According to MACE-MPA-0+D3(BJ) (machine-learned potential), C4H6N4O4 (R-3) (remark: doubtful: it relaxed to a cell whose proportions differ from the given one's by over 8%; without LO-TO splitting) has a highest zone-center phonon of 3336 cm-1.
According to PET-OMat-S (machine-learned potential), Sr3Fe2O4Br2 (I4/mmm) (remark: without LO-TO splitting) has a highest zone-center phonon of 486 cm-1.
According to SevenNet-0 (machine-learned potential), HfSc2Ga4 (Immm) (remark: without LO-TO splitting) has a highest zone-center phonon of 257 cm-1.
According to MACE-MPA-0+D3(BJ) (machine-learned potential), Cu2ZnGa2S5 (Cm) (remark: without LO-TO splitting) has a highest zone-center phonon of 371 cm-1.
According to PET-OMat-S (machine-learned potential), BaCoCu2 (R-3m) (remark: without LO-TO splitting) has a highest zone-center phonon of 237 cm-1.
At the PET-MAD-S 1.6 (machine-learned potential) level, BaSrAl4Se4Te4 (C222) (remark: without LO-TO splitting) shows a highest zone-center phonon of 407 cm-1.
According to DFT (PBEsol), ZnSnP14 (Pnma) (remark: without LO-TO splitting) has a highest zone-center phonon of 470 cm-1.
According to PET-MAD-S 1.6+D3(BJ) (machine-learned potential), C4H4BI3N2 (P-1) (remark: without LO-TO splitting) has a highest zone-center phonon of 3225 cm-1.